formula; system; theory; remark; result
amorphous In-Ga-O with In:Ga = 3:1; "O atom (bonded to 3 In; 2.75 Å from the defect) at an O vacancy holding two H (charge 0; as two H on metals; the missing O was bonded to 4 In; nearest metals In at 2.2 Å, In at 2.2 Å, In at 2.2 Å, In at 2.4 Å and In at 3.7 Å)"; LAK on r2SCAN geometries; "such values missed their lab check; a learned potential made the glass"; quadrupole coupling C_Q of ¹⁷O 4.91 MHz
amorphous In-Ga-Zn oxide (In:Ga:Zn = 1:3:6); O atom (bonded to 4 Zn at 1.92 to 2.32 Å), defect-free, quenched sample 8; LAK on r2SCAN geometries; "such values missed their lab check; a learned potential made the glass"; quadrupole coupling C_Q of ¹⁷O 2.26 MHz
amorphous In-Ga-O with In:Ga = 2:1; "O atom (bonded to 1 In and 2 Ga; 2.82 Å from the defect) at an O vacancy holding one H (charge +1; as H on metal; the missing O was bonded to 2 In and 1 Ga; nearest metals Ga at 1.9 Å, In at 2.3 Å, In at 2.6 Å, In at 3.2 Å and In at 3.4 Å)"; LAK on r2SCAN geometries; "such values missed their lab check; a learned potential made the glass"; quadrupole coupling C_Q of ¹⁷O 4.19 MHz
non-crystalline In–Ga–Zn oxide with [In]:[Ga]:[Zn] = 1:4:1; "O atom (bonded to 1 In and 2 Ga; 3.68 Å from the defect) at interstitial H (charge -1; as H on metal; nearest metals Ga at 1.6 Å, Zn at 1.8 Å, Ga at 2.8 Å, Ga at 2.9 Å and Ga at 3.0 Å)"; r²SCAN; "such values missed their lab check; a learned potential made the glass; usually not the lowest form at this charge"; "quadrupole coupling C_Q of ¹⁷O 5.73 MHz; field-gradient asymmetry η 0.44"
amorphous Ga2O3; O atom (bonded to 3 Ga at 1.86 to 2.09 Å), defect-free, quenched sample 5; r2SCAN with semicore states; "such values missed their lab check; a learned potential made the glass; the sign means little, as η is near 1"; quadrupole coupling C_Q of ¹⁷O -4.42 MHz
amorphous In-Ga-Zn oxide (In:Ga:Zn = 1:3:2); O atom (bonded to 3 Ga at 1.81 to 1.89 Å), defect-free, quenched sample 6; r2SCAN with semicore states; "such values missed their lab check; a learned potential made the glass"; quadrupole coupling C_Q of ¹⁷O 5.92 MHz
amorphous In-Ga-O with In:Ga = 1:5; O atom (bonded to 3 Ga at 1.85 to 1.99 Å), quenched, defect-free, sample ID 5; r2SCAN with semicore states; "such values missed their lab check; a learned potential made the glass"; quadrupole coupling C_Q of ¹⁷O 5.58 MHz
amorphous Ga-Zn-O with Ga:Zn = 5:1; O atom (bonded to 3 Ga at 1.82 to 2.11 Å), quenched, defect-free, sample ID 5; LAK on r2SCAN geometries; "such values missed their lab check; a learned potential made the glass"; quadrupole coupling C_Q of ¹⁷O 3.22 MHz
non-crystalline In–Ga–Zn oxide with [In]:[Ga]:[Zn] = 1:1:2; "O atom (of a hydroxyl; neighbours Zn at 1.97 Å (which has 4 O), Zn at 2.00 Å (4 O), Zn at 2.38 Å (4 O); H at 0.982 Å; 0.98 Å from the defect) at interstitial H (charge +1; as a hydroxyl; nearest metals Zn at 2.3 Å, Zn at 2.4 Å, Ga at 2.8 Å, Zn at 3.1 Å and Ga at 3.2 Å)"; r²SCAN; "such values missed their lab check; a learned potential made the glass"; "quadrupole coupling C_Q of ¹⁷O 5.44 MHz; field-gradient asymmetry η 0.66"
amorphous Ga-Zn-O with Ga:Zn = 2:1; "O atom (bonded to 2 Ga and 1 Zn; 2.99 Å from the defect) at an O vacancy holding two H (charge 0; as two H on metals; the missing O was bonded to 3 Ga; nearest metals Ga at 1.8 Å, Ga at 2.1 Å, Ga at 2.2 Å, Zn at 3.4 Å and Ga at 3.5 Å)"; HSE06 on r2SCAN geometries; "such values missed their lab check; a learned potential made the glass"; quadrupole coupling C_Q of ¹⁷O 4.85 MHz
glassy In2O3; "O atom (bonded to 4 In; 3.06 Å from the defect) at interstitial H (charge +1; as a hydroxyl; nearest metals In at 2.6 Å, In at 2.7 Å, In at 2.7 Å, In at 2.9 Å and In at 2.9 Å)"; LAK on r2SCAN geometries; "such values missed their lab check; a learned potential made the glass"; quadrupole coupling C_Q of ¹⁷O -2.67 MHz
amorphous Ga-Zn-O with Ga:Zn = 1:2; "O atom (bonded to 1 Ga and 2 Zn; 2.52 Å from the defect) at an O vacancy (charge 0; the missing O was bonded to 4 Zn; nearest metals Zn at 1.7 Å, Zn at 1.8 Å, Zn at 2.0 Å, Zn at 3.1 Å and Zn at 3.3 Å)"; LAK on r2SCAN geometries; "such values missed their lab check; a learned potential made the glass"; quadrupole coupling C_Q of ¹⁷O 3.83 MHz